Computed values

clean Ru(0001), RuO4 adsorbed on a full inhibitor layer of ethanol (bound by EtOH → C2H5O* + ½ H2; 5.7 per nm²), less one molecule per cell,, 1.57 nm² supercell
functional: transition-state theory on rev-vdW-DF2//r2SCAN+rVV10
remark: not checked against measurements; the adsorbed precursor is ionized, so this holds only at about one per cell; with estimated vibrations
Arrhenius E_des for intact molecular desorption at 250 °C: 0.83 eV
log10 of the rate coefficient for molecular desorption in s⁻¹ at 150 °C: 5.5
log10 of the rate coefficient for molecular desorption in s⁻¹ at 250 °C: 7.4
log10 of the rate coefficient for molecular desorption in s⁻¹ at 350 °C: 8.7

amorphous phase of Cu₅₀Si₅₀, melt-and-quench method
functional: PBEsol
remark: a learned potential made the glass
typical Cu–Cu NN distance: 2.47 Å
typical Cu-to-nearest-Si distance: 2.36 Å
typical Si–Si NN distance: 2.37 Å

amorphous In-Ga-Zn oxide (In:Ga:Zn = 2:1:1), In atom (bonded to 6 O at 2.07 to 2.54 Å), defect-free, quenched sample 3
functional: r²SCAN
remark: such values missed their lab check, which had only other elements; a learned potential made the glass
indium-115 quadrupolar coupling C_Q: -302 MHz
EFG asymmetry parameter η: 0.69

m-hafnium dioxide, defect pair of O-site N and an interstitial H atom, 4-fold Hf-coordinated O site, mean distance 2.20 Å, total magnetic moment 1 μB for q = -1 and 0 μB for q = -2, metastable configuration for q = -1
functional: DD-r2SCAN
remark: one charge is never the lowest (negative U); the pair isn't bound at some charges; such values missed their lab check
Eem^vert (e⁻ capture, initial q = -1): 1.16 eV
vertical optical transition energy for electron ionization at q = -2: 5.01 eV

freestanding Hf₀.₅Zr₀.₅O₂ membrane with (010) faces and 6 cation layers, derived from the monoclinic P21/c polymorph, alternating Hf and Zr planes, 1 NH₃ adsorbed per 27 Å² cell on each surface
functional: r2SCAN+rVV10
remark: not checked against measurements; sensitive to the arrangement of H; the k-mesh can miss a band edge
depth of the bulk conduction band minimum below the higher of the two surface vacuum levels: 2.41 eV
electron affinity from the bulk CBM at the surface with the lower vacuum level: 2.36 eV

CH2CHCH adsorbed on Si-terminated tetragonal MoSi2(112)
functional: rev-vdW-DF2
net Bader charge of the adsorbate: -1.40 e
adsorption-induced work function change at a coverage of one adsorbate per 1.24 nm²: -0.32 eV
highest harmonic vibrational frequency of the adsorbate: 3025 cm^-1

bridged organosilica glass (SiCOH) with 25% CH₂ and 75% O bridges (simulated as Si₃₂C₁₆O₄₈H₃₂), one Xe atom, at the bottleneck of one simulation cell, within a ring of 8 Si, 2 C and 6 O, centered 1.61 Å from the nearest atom of the unperturbed glass, shortest contact Xe···O 2.93 Å
functional: r2SCAN+rVV10
remark: not checked against measurements; the glass is a bond-switching model
percolation barrier for permeation through the glass, measured from the free gas: 1.41 eV
activation energy for diffusion, from the most stable site to the top of the easiest path through the glass: 1.61 eV
zero-point contribution to the permeation barrier: 0.01 eV

Si(111):F with a single F on every topmost Si atom, surface Si atom (bonded to F and 3 Si; 1.6 Å below the surface's top heavy atom; one of 9 alike)
functional: r2SCAN+rVV10
remark: an idealized termination
Si–F bond length: 1.60 Å
shortest Si–Si bond: 2.34 Å
length of the longest silicon–silicon bond: 2.35 Å

InGaZnO₄ in the amorphous phase, O atom (bonded to 2 In and 2 Zn; 3.37 Å from the defect) at an O vacancy (charge +2; the missing O was bonded to 2 In, 1 Ga and 1 Zn; nearest metals In at 2.3 Å, In at 2.3 Å, Zn at 2.5 Å, Ga at 2.9 Å and Ga at 3.2 Å)
functional: r²SCAN
remark: not checked against measurements; a learned potential made the glass; without the cell's charged background, about 0.2 eV higher per unit of positive charge; with the core hole its sign may differ
initial-state O 1s core-level binding energy shift relative to the O average in the defect-free film: 0.70 eV
defect-induced initial-state shift in the O 1s binding energy of the same atom: 0.12 eV

amorphous In-Ga-Zn-O (In:Ga:Zn = 2:1:2), O atom (bonded to 2 Ga and 2 Zn; 2.64 Å from the defect) at an O vacancy holding one H (charge +1; as H on metal; the missing O was bonded to 1 In and 2 Ga; nearest metals Ga at 2.1 Å, Ga at 2.4 Å, In at 2.7 Å, Zn at 3.2 Å and Zn at 3.2 Å)
functional: LAK on r2SCAN geometries
remark: such values missed their lab check; a learned potential made the glass
¹⁷O quadrupole coupling C_Q (eQV_zz/h): 2.63 MHz

gaseous WCl4(OH2), name: aquatetrachlorotungsten
functional: ωB97M-V//ωB97X-D3(BJ)
remark: not checked against measurements
adiabatic electron affinity: 2.28 eV

amorphous indium-zinc oxide (1:3 In:Zn), O atom (bonded to 4 Zn; 2.13 Å from the defect) at an O vacancy (charge 0; the missing O was bonded to 1 In and 3 Zn; nearest metals Zn at 1.7 Å, In at 1.9 Å, Zn at 1.9 Å, Zn at 2.2 Å and Zn at 3.0 Å)
functional: LAK on r2SCAN geometries
remark: such values missed their lab check; a learned potential made the glass; it may ionize in a larger cell
¹⁷O quadrupole coupling C_Q (eQV_zz/h): 2.89 MHz

ionizing collision of an electron with a free LaCl₃ molecule producing LaCl₂ + Cl⁺ + 2e
functional: r2SCAN-D4//ωB97X-D3(BJ)
remark: not checked against measurements
thermochemical onset at 0 K: 18.29 eV

a shorted capacitor of wurtzite Ga0.67Sc0.33N (0001) between N-ended MoN(0001) electrodes, 8 cation planes thick, ordered alloy with zigzag chains of the rarer cation, NiAs-type MoN strained to fit the film, abrupt single-domain model
functional: RPBE on r2SCAN+rVV10 geometries
remark: the same calculation in HSE06 missed its lab check; an electrode reconstructed
electron injection barrier at the electrode from which the polarization points away: 2.63 eV
electron Schottky barrier height with polarization pointing toward the interface: 2.41 eV
depth of the valence-band maximum below the electrode Fermi level (P away from the interface): 0.53 eV
p-type Schottky barrier with polarisation pointing towards the interface: 0.75 eV

wurtzite AlN co-doped with Ca (8.33% of cation sites) and Zr (8.33% of cation sites), (0001) film, equibiaxial strain +3%, one SQS realization, cell contents Al₄₀Ca₄Zr₄N₄₈
functional: r2SCAN+rVV10
(Z*11 + Z*22)/2 of N, mean, with axis 3 along c: -2.65 e
average Born effective charge of N along the c axis: -2.87 e

4H-carborundum, C-site Ag, site 2b, first coordination shell 4 × Si, average site–Si distance 1.88 Å
functional: r²SCAN
remark: this charge state isn't settled
closest silver–silicon distance, charge state +2: 2.27 Å
off-centre displacement of the Ag atom at charge +2: 0.18 Å
closest silver–silicon distance, charge state +1: 2.23 Å
off-centre displacement of the Ag atom at charge +1: 0.33 Å
closest silver–silicon distance, charge state 0: 2.29 Å
off-centre displacement of the Ag atom at charge 0: 0.43 Å

a-Si₃N₄ slab terminated by NH₂ (4.3 nm⁻²) and NH (4.3 nm⁻²), reaction N-H* + Hf(MeCp)2Me(OMe) → N-Hf(MeCp)2Me* + MeOH (Hf(MeCp)2Me(OMe) = methoxo(methyl)bis(methylcyclopentadienyl)hafnium) at a full inhibitor layer of acetylacetone (enol) (bound by Hacac + NH2* → C5H7O2* + NH3; 3.4 per nm²), 1.16 nm² supercell
functional: rev-vdW-DF2//r2SCAN+rVV10
remark: not checked against measurements; from a constrained structure, not a true saddle; its edge-sharing tetrahedra may be unusually reactive; one patch of a glass that a learned potential made; the slab has a lower form
ΔE‡ relative to the separated reactants: 7.92 eV
reaction barrier from the adsorbed state: 8.64 eV
shift of the transition-state energy by the inhibitor, inhibited less uninhibited surface, each at its best site: 7.84 eV

O vacancy with added H near the interface of SiO2 on the polar faces of GaN, 0.7 Å into amorphous SiO₂ from interface 1 (Ga face, (0001), of GaN)
functional: r²SCAN
remark: one site in one model; includes a wider rearrangement of the stack; not checked against measurements
dissociation energy for release of a free H atom, defect charge q = -1 in both initial and final states: 3.40 eV
binding energy relative to an isolated H atom with the Fermi level at the conduction band minimum of GaN (positive = bound): 3.11 eV

amorphous MoO3 with 4.1 OH per nm² (a model of molybdenum's native oxide), reaction MoCl5 → MoCl4* + Cl* at a full inhibitor layer of aniline (bound by aniline + OH* → C6H6N* + H2O; 2.7 per nm²), 1.46 nm² cell
functional: optB88-vdW//r2SCAN+rVV10
remark: not checked against measurements; a structure isn't fully relaxed; from a constrained structure, not a true saddle; one patch of a glass that a learned potential made
ΔE‡ relative to the separated reactants: -1.01 eV
reaction barrier from the adsorbed state: 0.33 eV
shift of the transition-state energy by the inhibitor, inhibited less uninhibited surface, each at its best site: -0.13 eV

amorphous In-Ga-Zn-O (In:Ga:Zn = 2:2:1), O atom (bonded to 2 In and 1 Ga; 3.24 Å from the defect) at interstitial H (charge -1; as H on metal; nearest metals In at 1.8 Å, Ga at 1.9 Å, Zn at 3.3 Å, In at 3.4 Å and In at 3.4 Å)
functional: r²SCAN
remark: such values missed their lab check; a learned potential made the glass; usually not the lowest form at this charge; includes a lasting rearrangement of the glass
¹⁷O quadrupole coupling C_Q (eQV_zz/h): 2.85 MHz
EFG asymmetry parameter η: 0.65

amorphous Si₄₂C₁₀O₆₄ cell representing H-free SiOC with 9 at.% C, one Cl2 molecule, at the migration bottleneck of one glass model, inside a ring with 9 Si and 9 O members, centred 2.43 Å from the nearest atom before gas insertion, tightest contact 2.63 Å from guest Cl to host O
functional: r2SCAN+rVV10
remark: the glass is a bond-switching model; for the intact gas, which may also react with the glass
diffusion jump length λ: 3.2 Å
maximum host-atom displacement between the endpoints of the migration step: 0.4 Å
activation energy for that single hop out of the shallower well (coarser computational settings): 0.31 eV
Em of that single hop from its lower-energy site (coarser settings): 0.97 eV

wurtzite (B4) ZnO with a bare (101̄0) surface, surface O atom (bonded to Mo of the adsorbate; 2.7 Å above the adsorbate-free surface's top heavy atom) beside the adsorbed product of the step MoO2Cl* → MoO2* + Cl* (earlier: MoO2Cl2 dissociates at its bond to Cl), areal coverage of 0.75 per square nanometer
functional: r2SCAN ΔSCF on r2SCAN+rVV10 geometries
remark: its lab check passed, but had no case like this; the product may have lower forms
BE(O 1s) relative to E_vac of the surface prior to adsorption (single-line experimental calibration): 535.52 eV
oxygen 1s core-electron binding energy shift (ΔCEBE) from the same level in the substrate: 0.05 eV
initial-state component of the O 1s binding energy shift with respect to the substrate line: 0.09 eV
final-state contribution to the O 1s core-level shift relative to the substrate peak: -0.04 eV

cleavage of the Al–CH₃CH(CH₂)CH₃ bond in adsorbed Al(CH₃CH(CH₂)CH₃)(CH₂CHCH₂), yielding Al(CH₂CHCH₂)* + CH₃CH(CH₂)CH₃*, on Al/Co-terminated CoAl(110)
functional: rev-vdW-DF2
remark: this method missed its lab check
forward activation barrier from the adsorbed reactant: 1.08 eV

interstitial Pd inside the layer in free-standing monolayer 2H-MoS2
functional: dielectric-dependent range-separated hybrid r2SCAN
remark: a further charge may be stable
most stable charge state for EF at midgap: 0.00 e
most positive thermodynamically stable charge: 2 e
stable charge state, min.: -1 e

neutral F atom interacting with a neutral Rb atom in vacuum, lowest state found, referenced to the free atoms
functional: scalar-relativistic PBE0
remark: not checked against measurements
interaction energy ΔE_int at 1 Å: 49.67 eV
interaction energy ΔE_int at 1.1 Å: 30.46 eV
interaction energy ΔE_int at 1.2 Å: 18.83 eV
interaction energy ΔE_int at 1.3 Å: 11.34 eV
interaction energy ΔE_int at 1.4 Å: 6.170 eV
interaction energy ΔE_int at 1.5 Å: 2.472 eV

amorphous SiBCN with 8% H (modelled as Si28B24N54C8H10), reaction B-N + NH3 → B-NH2 + H-N of one molecule with one B-N bond, at one 1.51 Å bond picked for a low product, with the attacked B bonded to 3 N, and the leaving N to 1 B and 2 Si at angles of 96° and 105° to the bond
functional: r2SCAN+rVV10
remark: the glass is a bond-switching model; this glass's gap and easiest reactions may be those of defects; the search may have missed a lower form
calculated Eg (Γ point, TS): 2.29 eV

Si-substituted GaN (P63mc, Ga-site dopant fraction 2.78%, dopant concentration 1.2×10²¹ cm⁻³), without spin-orbit coupling, periodic arrangement of neutral dopant atoms, undoped bulk r2SCAN cell dimensions
functional: r²SCAN
remark: the same calculation in HSE06 missed its lab check
Fermi energy referenced to the VBM: 3.632 eV
upward shift of the absorption onset energy: 1.494 eV
optical effective mass of electrons m*_opt: 0.467 m_0
ωp (unscreened): 1.90 eV

TMSDMA on the clean Ta(110) surface, molecular adsorbate, areal density 0.81 nm⁻²
functional: rev-vdW-DF2
shortest interfacial N-Ta bond, adsorbate N to substrate Ta: 2.44 Å

Al(CH₃)₃Cl(ads) → Al(CH₃)₃(ads) + Cl(ads) on RhAl(110) with mixed Al/Rh termination
functional: r2SCAN+rVV10//rev-vdW-DF2
remark: the same calculation in rev-vdW-DF2 missed its lab check; a pose with a barely broken bond is lower
forward activation barrier from the adsorbed reactant: 0.21 eV

O vacancy with added N near the amorphous Al₂O₃/amorphous InGaZnO₄ interface, in the amorphous InGaZnO₄, 0.2 Å away from interface 1
functional: TASK
remark: one site in one model; a metastable level in HSE06; the same calculation in HSE06 missed its lab check
Fermi level above the amorphous InGaZnO₄ VBM at which charge states 0 and -1 have equal formation energy: 1.25 eV

cobalt at the coincidence-lattice interface of copper (111) with the (0001) face of β-phase Si₃N₄, A = 0.50 nm² per solute, coincidence lattice of 9:1 surface meshes, azimuthal rotation 0°, Si₃N₄ strained by -0.3% and -0.3%
functional: RPBE
remark: the same calculation in r2SCAN missed its lab check; an idealized interface, with no sites tried inside the Si3N4; the conductor would break within itself first; the fracture surfaces are metastable
Rice-Wang ΔW_sep per solute, solute retained on the cleaved Cu surface (< 0 embrittling): 0.37 eV

antimony-doped silicon (Fd-3m) with a substitutional dopant concentration of 7.7×10²⁰ cm⁻³ (1.56 at.%), without spin-orbit coupling, periodic arrangement of neutral dopant atoms, undoped bulk r2SCAN cell dimensions
functional: LAK on r2SCAN geometries
remark: the same calculation in HSE06 missed its lab check
Fermi energy referenced to the VBM: 1.341 eV
optical effective mass of electrons m*_opt: 0.376 m_0
ωp (unscreened): 1.69 eV